Simulation summary

According to DFT-LDA, a Cl-for-S substitution in monoclinic F5KN2O2S [P21/m] (1 in 4) has a net spin magnetisation per cell of 1 μB and a largest atomic spin magnetic moment of 0.563 μB.
At the GGA-PBEsol level, a Hg-for-Ag substitution (site 1 of 3) in monoclinic Ag4InS8Y3 [C2/m] (1 in 8) (remark: doubtful) shows a net spin magnetisation per cell of 0.351 μB and a largest atomic spin magnetic moment of 0.045 μB.
At the GGA-PBEsol level, an Au-for-Zn substitution in ilmenite-type O3SiZn [R-3] (1 in 8) shows a net spin magnetisation per cell of 1 μB and a largest atomic spin magnetic moment of 0.480 μB.
According to GGA-PBEsol, Bi substituting for Mg in MgTe [F-43m] (1 in 16) (remark: doubtful) has a net spin magnetisation per cell of 0.250 μB and a largest atomic spin magnetic moment of 0.079 μB.